Crystal, Symmetry, System, Functional, Remark, Result
Na3Ag3As2, R-3m, +3.6% uniaxial strain along [1-100], GGA-PBEsol, -, volume 22.9 Å³ per atom
SnPbCd2Br4I4, P-1, +0.75% biaxial strain in the (100) plane, rVV10, -, strain energy per atom 0.425 meV/atom; average of the two in-plane principal stresses (tension taken as positive) 0.259 GPa
RhCuF₆, C2/m, ordered C2/m structure with 100% unlike-atom pairs, rVV10, -, density of states within about 0.4 eV of the Fermi energy 0.590 states/eV per atom; spin polarisation in the vicinity of the Fermi level -78.52 %; maximum spin magnetic moment on a single atom 0.764 Bohr magnetons
BiSbSi₂O₇, C2, -, B3PW91, -, theoretical Eg (direct) 3.774 eV; median of the energy distribution of optical transitions 9.173 eV
Ta8Nb3, C2/m, "-3% biaxial strain in the (001) plane, other dimensions held", SevenNet-l3i5 (machine-learned potential), -, strain energy per atom 44.23 meV/atom; average of the two in-plane principal stresses (tension taken as positive) -13.72 GPa
Mg₂Zn₅S₅Se₂, R3m, -, GGA-PBEsol, -, volume 21.1 Å³ per atom
Sc₄AuAg₂Al, R3̄m, -, PET-OMAD-S (machine-learned potential), -, isotropic shear modulus μ (Hill approximation) 34.18 GPa; isotropic Young's modulus in the Voigt–Reuss–Hill (VRH) scheme 90.99 GPa; elastic tensor component C11 148.2 GPa; elastic tensor component C12 69.63 GPa; elastic tensor component C13 51.14 GPa; elastic tensor component C33 168.4 GPa
1T-niobium disulfide, P3̄m1, -1% uniaxial strain parallel to [0001], GFN1-xTB (tight binding), doubtful: it relaxed to a cell whose proportions differ from the given one's by over 8%, "density of states within about 0.2 eV of the Fermi energy 1.129 states/eV per atom; mean Fermi speed 2.023 10⁵ m/s; strain energy per atom 1.074 meV/atom; σ (uniaxial, tension positive) -1.801 GPa"
Nb₆Pd₇, R3̄m, -, GGA-PBEsol, -, density of states within about 0.4 eV of the Fermi energy 1.044 states/eV per atom
Fe₂In₃, P3̄m1, -1% equibiaxial strain in (0001), GGA-PBEsol, -, volume 17.9 Å³ per atom
Co₅Te₈, C2/m, -, PET-OMat-S (machine-learned potential), without LO-TO splitting, top zone-centre optical mode 229 1/cm
Sn₂ZnCdTe₄, P3m1, "under biaxial strain of +2% in the (0001) plane, other dimensions fixed", rev-vdW-DF2, doubtful: the gap is so narrow that the bands may be inverted, mh* (harmonic average over directions) 0.310 m0
BaCaCu₈P₄, C2/m, -, r²SCAN, -, formation energy per atom -0.44 eV per atom
Zn₄TeSSe₂, Cm, -, Stillinger-Weber (force field), -, incompressibility 79 GPa
B₃N₂As, R32, -, GFN1-xTB (tight binding), doubtful: it relaxed to a cell whose proportions differ from the given one's by over 8%, wavenumber of the lowest-lying optical phonon at the Brillouin zone centre (negative if imaginary) 31.43 1/cm
Hf₃RuRh₂, P4/mmm, -, optB86b-vdW, -, volume 17.0 Å³ per atom
Cr2Pt3Cu, P4/mmm, -, OFR2, -, density of states within about 0.2 eV of the Fermi energy 0.708 states/eV per atom; spin polarisation in the vicinity of the Fermi level 17.52 %; maximum spin magnetic moment on a single atom 0.826 Bohr magnetons
GaInAl₂N₄, C2/m, using the ScInAl₂N₄ cell parameters, r²SCAN, -, mean nearest-neighbour (NN) spacing 2.079 Å; avg. NN distance at the Ga site (6 neighbors) 2.190 Å
Sn₃V₃C₄Ge₂, Pmm2, -, r²SCAN, -, mass density 5.701 g/cm^3; mean nearest-neighbour (NN) spacing 2.185 Å; cell length a 3.290 Å; unit-cell parameter b 3.363 Å; c-axis length 18.48 Å; mean first-shell distance at the V site 1.954 Å
Cr₄Mg, I4/m, -, r²SCAN, -, theoretical Eg 0.00 eV
BeCdZnSe₃, Imm2, -2.4% uniaxial strain parallel to [010], HSE, -, volume 22.4 Å³ per atom
NaBiSn₂O₆, C2/m, -, mBJ, -, theoretical Eg (direct) 3.491 eV
AlB6Sb7, R3, -, r²SCAN, -, formation energy per atom 0.32 eV per atom
SnGe₂SSe₅, Cm, -, r2SCAN+D3(BJ), -, theoretical Eg (direct) 0.882 eV
AgCu₂F₄, P4̄2m, pressure: 1 GPa, PBEsol+DMFT, -, largest persistent d-electron local moment in the paramagnet 0.001 Bohr magnetons; largest instantaneous d-shell moment m_inst 0.111 Bohr magnetons; quasiparticle mass enhancement 1.000
silicon diselenide, P3̄m1, +2.25% equibiaxial strain in (0001), TASK, doubtful, mh* (harmonic average over directions) 1.038 m0
ReO3-type scandium fluoride, -, -2% uniaxial strain parallel to [110], GGA-PBEsol, -, theoretical Eg 6.22 eV
Ag2Zn5Al, Pbam, -, SevenNet-0 (machine-learned potential), -, volume 15.7 Å³ per atom
SrCdO2, P4/mmm, -, GGA-PBEsol, -, formation energy per atom -1.92 eV per atom
Fe₆CdSi, R3̄m, ferromagnetic order, GGA-PBEsol, -, formation energy per atom 0.01 eV per atom
Lu₃O₄I, P4/mmm, -, mTASK, -, theoretical Eg (direct) 3.076 eV
IrCo₂Cu₂Al, Imm2, pressure: 12 GPa, GGA-PBEsol, -, longest Al bond length in the first coordination shell 2.653 Å; volumetric strain -5.430 %